DFT results

Within at 0 K, r²SCAN, RbNbO3 in R3m is found to have a largest component of the clamped Pockels tensor of 25.83 pm/V, a clamped (n³r)_max of 254.1 pm/V and a maximum ratio of clamped n³r to the dielectric constant in the field direction of 14.75 pm/V. Within r²SCAN+U, K3NaNi2O8 in P-3m1 is found to have a V/N of 15.3 Å³/atom. Within r²SCAN+rVV10, RbAg3TeSe in C2/m is found to have an electron band mass of 0.17 m_0. Within r²SCAN+rVV10, Li2GeTe2 in Pmn21 is found to have a computed energy gap of 0.99 eV. Au3In3LaSn in Pmm2, orthorhombic was studied in DFT (r2SCAN), where its energy relative to the most stable decomposition products equals 36 meV atom⁻¹ and its Fermi-level density of states equals 0.38 per eV per atom. Within r²SCAN+rVV10, LiInGeTe4 in Pc is found to have an enthalpy of formation of -0.43 eV per atom. Within DFT (r2SCAN), LaRh in P63/mmc, hexagonal is found to have a computed energy gap of 0.00 eV. In2GeI4 in Pbam was studied in r²SCAN+rVV10, where its magnetic moment per atom equals 0.00 μ_B/atom. Within hybrid DFT (HSE06), CsHfLiSe3 in Cmcm, orthorhombic is found to have a computed energy gap of 1.89 eV. AgGaTe4Zn2 in P-42m, tetragonal was studied in r²SCAN+rVV10, where its V/N equals 29.1 Å³/atom. Sc3HfC2 in R-3m was studied in DFT (r2SCAN), where its density ρ equals 5.42 g/cm^3, its energy relative to the most stable decomposition products equals 47 meV atom⁻¹, its cohesive energy E_c equals 6.22 eV per atom and its Fermi-level density of states equals 0.59 per eV per atom. Experimentally, SnS2 (CdI2 type (C6), P-3m1) has a smallest direct gap of 2.88 eV (direct transition, optical absorption). SnS2 in R-3m was studied in hybrid DFT (HSE06), where its computed direct gap E_g^dir equals 2.50 eV.